Calculations on oxygen vacancy near the a-La2O3/a-HfO2 interface (within a-La2O3, 3.5 Å beyond interface 2, first shell of 4 La) with HISS (remark: one site in one model; shallow levels aren't counted; a nearby site is lower; a lower state of another sort isn't counted; includes a wider rearrangement of the stack; a lower structure may be missing) yield an equilibrium trap charge state with EF at Ev of a-La2O3 of 2 e and a q at EF = E_CBM of amorphous La2O3 of 0.00 e.